First-principles data

FeCoNi<sub>6</sub> (space group Cmcm)
functional: HISS
remark: doubtful: it includes the strain energy of another functional's geometry
mixing energy relative to CoNi<sub>3</sub> and FeNi<sub>3</sub> in the I4/mmm structure: -21.63 meV atom⁻¹